DFT results

| Compound | Case | Method | Remark | Electron affinity [eV] |
|---|---|---|---|---|
| Ga$_{4}$TeSe$_{2}$S | atomically thin sheet | PBEsol | doubtful | 3.8 |
| SnPtS2Se2 | sheet, +1% uniaxial strain in its plane, at right angles to a shortest lattice vector | LDA | doubtful | 4.8 |
| As$_{2}$S$_{3}$ | atomically thin sheet, +2% uniaxial strain in its plane, at right angles to a shortest lattice vector | PBE+D4 | - | 3.8 |
| CaI$_{2}$ | atomically thin sheet | PBEsol | - | 2.9 |
| ZnGeCl6 | sheet, on the lattice of CdGeCl6 | HSE06@PBE | - | 4.9 |
| MoWS$_{4}$ | atomically thin sheet, +3% uniaxial strain in its plane, at right angles to a shortest lattice vector | HSEsol | - | 4.2 |
| SnPbSSe | atomically thin sheet | HSE06 | doubtful | 2.4 |
| SnGeTe$_{2}$ | atomically thin sheet | revPBE | doubtful | 3.3 |
| Ge$_{4}$P$_{2}$BrCl | atomically thin sheet, +3% uniaxial strain in its plane, at right angles to a shortest lattice vector | PBEsol | doubtful | 4.3 |
| Sn$_{2}$S$_{3}$Se | atomically thin sheet | PBEsol | doubtful | 5.2 |
| GeSe | sheet | HSE06@PBE | - | 3.1 |
| GeO | atomically thin sheet | MS2 | - | 3.5 |